- chalcopyrite ZnSiSb₂(110) surface, t_film = 6.4 Å: PBEsol (remark: doubtful) E_vac − E_F 4.80 eV
- Nb₂Ru intermetallic, (001) slab, roughly 10 angstroms thick: HISS E_vac − E_F 4.21 eV
- trigonal Ti₃Pd₄In₂ intermetallic (space group P3̄m1, No. 164), (101̄0) facet, t_film = 7.7 Å: HSE06 E_vac − E_F 4.14 eV
- manganese boride MnB₄, (010) slab, approx. thickness 11 Å, Ga instead of the outermost B: r2SCAN (remark: doubtful) E_vac − E_F 4.41 eV
- rhombohedral CaPdZnGa intermetallic (space group R3m, No. 160), (112̄0) facet, t_film = 8.7 Å: PBEsol E_vac − E_F 3.88 eV
- cubic CrIr₃ intermetallic (space group Pm3̄m, No. 221), (311) facet, t_film = 3.4 Å: r2SCAN (remark: doubtful) E_vac − E_F 4.74 eV
- tetragonal tungsten titanium carbide WTi₃C₄(100) surface (space group I4/mmm, No. 139), t_film = 6.4 Å: r²SCAN+SOC E_vac − E_F 3.76 eV
- tetragonal MoPd₇ intermetallic (space group I4/mmm, No. 139), (100) facet, t_film = 5.8 Å: r2SCAN E_vac − E_F 4.80 eV